Calculated properties

| Compound | Symmetry | Case | Functional | Remark | Result |
|---|---|---|---|---|---|
| wurtzite AlN | P63mc | O on N's site next to a vacancy of Al, charge -1, spin 1/2, about C1 symmetry, nucleus: Al with 4 N at 1.87 to 1.89 Å, 1.88 Å from the atom with the most spin | PBEsol on HSE06 geometries | the sign means little, as η is near 1 | e²qQ/h of ²⁷Al 2.85 MHz |
| α-Al2O3 | R-3c | Mg on Al's site, charge 0, spin 1/2, about C1 symmetry, nucleus: Al with 6 O at 1.83 to 1.98 Å, 1.87 Å from the atom with the most spin | PBEsol on HSE06 geometries | - | e²qQ/h of ²⁷Al -2.67 MHz; Voronoi spin population of the atom -0.004 electrons |
| α-quartz silica | P3₂21, No. 154 | silicon-site aluminum, charge 0, spin 1/2, about C1 symmetry, nucleus: Al with 4 O at 1.69 to 1.83 Å, part of the defect, 1.83 Å from the atom with the most spin | r2SCAN on HSE06 geometries | HSE06, which gave the structure, may spread the hole too far | e²qQ/h of ²⁷Al 12.7 MHz; Voronoi spin population of the atom -0.013 electrons |
| HfSiO4 | I41/amd | Al on Si's site, charge +1, spin 1, about C2 symmetry, nucleus: Al with 4 O at 1.68 to 1.79 Å, part of the defect, 1.79 Å from the atom with the most spin | HSE06 | a lower, rearranged state exists | e²qQ/h of ²⁷Al -19.6 MHz; electric field gradient asymmetry parameter 0.30; Voronoi spin population of the atom -0.006 electrons; atomic s spin population ρs (PAW sphere) -0.005 electrons; p-orbital spin population in the atom's PAW sphere -0.011 electrons; d-projected spin magnetization within the atom's PAW sphere 0.003 electrons |
| o-hafnia | Pca2₁, No. 29 | hafnium-site aluminum, charge 0, spin 1/2, about C1 symmetry, nucleus: Al with 6 O at 1.91 to 2.01 Å, part of the defect, 1.97 Å from the atom with the most spin | r2SCAN on HSE06 geometries | a lower, rearranged state exists; the electron may be partly the host's own | e²qQ/h of ²⁷Al 3.02 MHz; Voronoi spin population of the atom -0.009 electrons |